Computed values

gallium dibromide [P-3m1] | r²SCAN | calculated band gap: 0.0 eV
O1-NiO2 [P-3m1], +3.38% shear strain between [11-20] and [1-100] | HSE06+D3 | calculated band gap: 2.5 eV
Ta3CrW2C3 [P3m1] | r²SCAN | calculated band gap: 0.0 eV
Co2MoSi3Ti3 [Amm2], +2% biaxial strain in the (001) plane | HSEsol+SOC | calculated band gap: 0.0 eV
ordered MgS0.5Te0.5 [Pmc21] | HSE06 | calculated band gap: 3.0 eV
Ru2In3Pb [Fmmm] | OFR2 | calculated band gap: 0.0 eV
AlMo8NiTa2 [P-1] | HSE06 | calculated band gap: 0.0 eV
rock-salt lead telluride [Fm-3m] | HISS | calculated band gap: 1.3 eV [measured: band gap = 0.31 eV (direct)]